Calculated properties

a free-standing (001) film of 6 cation layers cut from polar orthorhombic (Pca21) Hf0.5Zr0.5O2, polar axis c, Hf and Zr in alternate planes, 1×2 cell, with 2 × (OH⁻ added on the positive face and H⁺ added on the negative face), doped with 2 Sm for Hf and 1 O vacancy per 53 Å² cell, dopants in the outermost cation layer at the polarization's positive face / r2SCAN on r2SCAN+rVV10 geometries (remark: not checked against measurements; includes a lasting rearrangement of the host; sensitive to the arrangement of H) / doping-induced shift of the vacuum level at the positive polar face relative to that at the negative polar face: -0.27 eV